hexagonal Sb₂Te / r2SCAN+rVV10 / surface energy of the most stable facet and termination 0.15 J/m2 / Φ (lowest-energy face, lowest-energy termination) 4.48 eV
α-tantalum hemicarbide (space group P3̄m1, trigonal) / r2SCAN meta-GGA / surface energy of the most stable facet and termination 3.13 J/m2 / Φ (lowest-energy face, lowest-energy termination) 4.95 eV
Ta₈W (space group I4/mmm, tetragonal) / r2SCAN+rVV10 / surface energy of the most stable facet and termination 2.89 J/m2 / Φ (lowest-energy face, lowest-energy termination) 4.99 eV
ZnGaSnSb3 (space group Imm2) / r2SCAN+rVV10 / surface energy of the most stable facet and termination 0.58 J/m2 / Φ (lowest-energy face, lowest-energy termination) 4.88 eV
Gd5MgAl4 (space group P4/mmm) / r2SCAN meta-GGA / surface energy of the most stable facet and termination 0.84 J/m2 / Φ (lowest-energy face, lowest-energy termination) 3.23 eV
UZr₂N₃ (space group P3̄m1, trigonal) / r2SCAN meta-GGA / surface energy of the most stable facet and termination 1.58 J/m2 / Φ (lowest-energy face, lowest-energy termination) 2.25 eV
Zr₃ZnO (space group Cmcm, orthorhombic) / r2SCAN meta-GGA / surface energy of the most stable facet and termination 1.63 J/m2 / Φ (lowest-energy face, lowest-energy termination) 3.71 eV
Ti₆O₂N₃ (space group C2/m, monoclinic) / r2SCAN meta-GGA / surface energy of the most stable facet and termination 1.49 J/m2 / Φ (lowest-energy face, lowest-energy termination) 2.66 eV
PbPtTe (space group P213) / r2SCAN+rVV10 / surface energy of the most stable facet and termination 0.76 J/m2
zirconium monotelluride (space group P4/nmm, tetragonal) / r2SCAN meta-GGA / surface energy of the most stable facet and termination 0.09 J/m2 / Φ (lowest-energy face, lowest-energy termination) 3.66 eV
ScCuGa₅ (space group P4/mmm, tetragonal) / r2SCAN meta-GGA / surface energy of the most stable facet and termination 0.75 J/m2 / Φ (lowest-energy face, lowest-energy termination) 4.34 eV
L12 Ni₃Ge / r2SCAN meta-GGA / surface energy of the most stable facet and termination 1.81 J/m2 / Φ (lowest-energy face, lowest-energy termination) 4.90 eV
TlNb₆Te₈ (space group P3̄, trigonal) / r2SCAN+rVV10 / surface energy of the most stable facet and termination 0.37 J/m2 / Φ (lowest-energy face, lowest-energy termination) 4.73 eV
MgNi₅As₂ (space group Immm, orthorhombic) / r2SCAN meta-GGA / surface energy of the most stable facet and termination 1.08 J/m2
Sc5As4Se (space group Immm) / r2SCAN meta-GGA / surface energy of the most stable facet and termination 0.69 J/m2 / Φ (lowest-energy face, lowest-energy termination) 3.74 eV
Sc6Zr2N (space group C2/c) / r2SCAN meta-GGA / surface energy of the most stable facet and termination 1.23 J/m2 / Φ (lowest-energy face, lowest-energy termination) 3.21 eV
Y2ZrN3 (space group C2/m) / r2SCAN meta-GGA / surface energy of the most stable facet and termination 1.28 J/m2 / Φ (lowest-energy face, lowest-energy termination) 1.68 eV
Y₆C₂N (space group C2/m, monoclinic) / r2SCAN+rVV10 / surface energy of the most stable facet and termination 0.99 J/m2 / Φ (lowest-energy face, lowest-energy termination) 3.85 eV
LaMnSi (space group P4/nmm, tetragonal) / DFT (PBEsol) / surface energy of the most stable facet and termination 0.48 J/m2 / Φ (lowest-energy face, lowest-energy termination) 2.43 eV
PdAuIn2 (space group Fm-3m) / r2SCAN meta-GGA / surface energy of the most stable facet and termination 0.56 J/m2 / Φ (lowest-energy face, lowest-energy termination) 4.41 eV
PaRu2In (space group Fm-3m) / r2SCAN meta-GGA / surface energy of the most stable facet and termination 1.02 J/m2
Zr₄AsTe₅ (space group C2/m, monoclinic) / r2SCAN meta-GGA / surface energy of the most stable facet and termination 0.05 J/m2 / Φ (lowest-energy face, lowest-energy termination) 5.04 eV
Gd₃BiO₃ (space group C2/m, monoclinic) / r2SCAN meta-GGA / surface energy of the most stable facet and termination 0.72 J/m2
La₃O₃Se (space group C2/m, monoclinic) / r2SCAN+rVV10 / surface energy of the most stable facet and termination 0.66 J/m2
HfZr₄N (space group C2/c, monoclinic) / r2SCAN meta-GGA / surface energy of the most stable facet and termination 1.85 J/m2
Sc4PS3 (space group I4/mmm) / r2SCAN meta-GGA / surface energy of the most stable facet and termination 0.64 J/m2 / Φ (lowest-energy face, lowest-energy termination) 2.68 eV
YMn2GeC (space group Cmcm) / r2SCAN meta-GGA / surface energy of the most stable facet and termination 1.36 J/m2
Pd₄Ge (space group Cmmm, orthorhombic) / r2SCAN meta-GGA / surface energy of the most stable facet and termination 1.41 J/m2
Sc₃SbTe₂ (space group Immm, orthorhombic) / r2SCAN+rVV10 / surface energy of the most stable facet and termination 0.59 J/m2
Zr₃AlO (space group Cmcm, orthorhombic) / r2SCAN meta-GGA / surface energy of the most stable facet and termination 1.63 J/m2 / Φ (lowest-energy face, lowest-energy termination) 3.78 eV
Hf2TcIr (space group Fm-3m) / r2SCAN meta-GGA / surface energy of the most stable facet and termination 2.23 J/m2 / Φ (lowest-energy face, lowest-energy termination) 4.45 eV
Fe₂Co₂Al (space group R3̄m, rhombohedral) / r2SCAN meta-GGA / surface energy of the most stable facet and termination 2.31 J/m2